{"compound": "GaAg3Sr", "space_group": "I4mm", "method": "HISS", "mean density of states in a window of roughly ±0.2 eV centred on EF [states/eV per atom]": 0.383}
{"compound": "(101) Zn5Pd4Hf surface", "space_group": "P4/mmm", "system": "9.1 Å thick layer", "method": "HSE", "mean density of states in a window of roughly ±0.2 eV centred on EF [states/eV per atom]": 0.358}